Simulation summary

Calculations on a substitutional calcium impurity at the aluminum site neighboring a substitutional chlorine impurity at the oxygen site (Ca_Al–Cl_O) in sapphire (aluminum(III) oxide) (charge 0, atom: Ca with 6 O at 2.02 to 2.85 Å and 1 Cl at 2.49 Å, part of the defect) with PBEsol ΔSCF on r²SCAN geometries (remark: such values missed their lab check, which had only other elements) yield a core-level Ca 2p binding-energy shift (relative to Ca on Al's site at charge -1) of 0.68 eV. Calculations on a substitutional calcium impurity at the gallium site neighboring the hydrogen interstitial (Ca_Ga–H_i) in gallium mononitride (GaN) (charge 0, atom: Ca with 4 N at 2.22 to 2.28 Å, part of the defect) with PBEsol ΔSCF on r²SCAN geometries (remark: such values missed their lab check, which had only other elements) yield a core-level Ca 2p binding-energy shift (relative to Ca on Ga's site at charge -1) of 1.04 eV.